DFT results

## MgO (Fm-3m), uniaxial [001] strain of +1%
CAM-B3LYP results
calculated band gap: 9.89 eV
observed: unstrained MgO (rock-salt, Fm-3m): band gap = 7.8 eV (approximate)

## Zn5Ag (P4/mmm)
DFT-LDA results
calculated band gap: 0.00 eV